Calculated properties

Within RPBE ΔSCF on r2SCAN+rVV10 geometries, a surface Ti atom (bonded to 5 N, and to C of the adsorbate; level with the adsorbate-free surface's top heavy atom) beside intact adsorbed CO on bare TiN(100) surface (at a coverage of 0.86/nm²) (remark: its lab check passed, but had no case like this) is found to have a core-level Ti 2p3/2 binding-energy shift (relative to the substrate's own line) of -0.15 eV. A surface Ti atom (bonded to 5 O, and to O of the adsorbate; 0.5 Å below the adsorbate-free surface's top heavy atom) beside the adsorbed product of the step MoO2Cl* → MoO2* + Cl* (earlier: MoO2Cl2 dissociates at its bond to Cl) on clean (101)-oriented anatase-type TiO2 surface (at a coverage of 0.86/nm²) was studied in r2SCAN ΔSCF on r2SCAN+rVV10 geometries (remark: its lab check passed, but had no case like this; the product may have lower forms; less sure for a transition metal in a compound), where its core-level Ti 2p3/2 binding-energy shift (relative to the substrate's own line) equals -0.07 eV, its initial-state part of the Ti 2p3/2 shift (relative to the substrate's own line) equals -0.19 eV and its final-state (screening) part of the Ti 2p3/2 shift (relative to the substrate's own line) equals 0.12 eV.